Ga4Sb3P (P-43m) / PET-OMat-S (machine-learned potential) / aggregate shear-wave velocity VS: 2.458 km/s / Debye temperature from elastic wave velocities: 268.8 K
CsK3Ag2Bi2 (Pm) / DFT (PBE) / aggregate shear-wave velocity VS: 1.141 km/s / Debye temperature from elastic wave velocities: 111.5 K
YCo2Ni2B (C222) / SevenNet-l3i5 (machine-learned potential) / aggregate shear-wave velocity VS: 2.693 km/s / Debye temperature from elastic wave velocities: 389.6 K
Al2Ga2Sb3Bi (Pmm2) / PET-MAD-S 1.6 (machine-learned potential) / aggregate shear-wave velocity VS: 2.236 km/s / Debye temperature from elastic wave velocities: 238.4 K
Cd3ZnHgSeTe4 (C222) / Stillinger-Weber (force field) / aggregate shear-wave velocity VS: 1.803 km/s / Debye temperature from elastic wave velocities: 190.2 K
Pb3Sn2Se3S2 (Cm) / PET-OMat-S (machine-learned potential) / aggregate shear-wave velocity VS: 1.517 km/s / Debye temperature from elastic wave velocities: 165.8 K
Cd4TeSe3 (P-43m) / optB88-vdW / aggregate shear-wave velocity VS: 1.549 km/s / Debye temperature from elastic wave velocities: 164.4 K
CsRbSnCl6 (F-43m) / PET-MAD-S 1.6+D3(BJ) (machine-learned potential) / aggregate shear-wave velocity VS: 1.583 km/s / Debye temperature from elastic wave velocities: 169.8 K